r2SCAN+rVV10 predicts that the etch step (*Ge)GeBr3 + H(g) → *Ge• + GeHBr3(g) (H• breaking the last Ge-Ge back bond) on H-terminated Ge(111) with one H per top-layer Ge atom (1.25 nm² cell) (remark: not checked against measurements) has a reaction energy at infinite separation of both reactants and products of -0.59 eV, an energy of reaction from the isolated reactants to the adsorbed products, without desorption of -0.98 eV and a product desorption energy of 0.39 eV.
r2SCAN+rVV10//rev-vdW-DF2 gives dissociation of H from adsorbed AlH$_2$(N(CH$_3$)$_2$), leaving AlH(N(CH$_3$)$_2$)* with H* also adsorbed, on the Al/Ru-terminated (110) facet of RuAl (remark: this method puts whole depositions too far uphill; the slab's lower magnetic state isn't used) a reaction energy at infinite separation of the adsorbed species of 0.03 eV.
rev-vdW-DF2 predicts that loss of the CF$_3$C(O)CC(CF$_3$)O ligand from adsorbed Rh(CF$_3$C(O)CC(CF$_3$)O)(CO)$_2$, giving Rh(CO)$_2$* + CF$_3$C(O)CC(CF$_3$)O*, on Rh(211) (remark: this method puts whole depositions too far uphill) has a reaction energy at infinite separation of the adsorbed species of -0.02 eV.
optB88-vdW//rev-vdW-DF2 predicts that the reaction Ru(cymene)(chd)* → Ru(cyclo[C(C(CH3)2)CHCHC(CH3)CHCH])(chd)* + H* on Ru(10-11) (chd: 1,3-cyclohexadiene, cymene: p-cymene) (remark: this method puts whole depositions too far uphill; an adsorbate's ring lies on the surface, and has nearly left its metal) has a reaction energy at infinite separation of the adsorbed species of -3.42 eV.
r2SCAN+rVV10//rev-vdW-DF2 gives the decomposition of surface-bound CH$_3$OH to surface-bound CH$_3$O and H on Ir(111) with 7.8 coadsorbed CO per nm² (1.03 nm² cell) (remark: not checked against measurements; the layer rearranges into a higher form than its reference, and a lower one may exist) a reaction energy at infinite separation of the adsorbed species of 0.18 eV.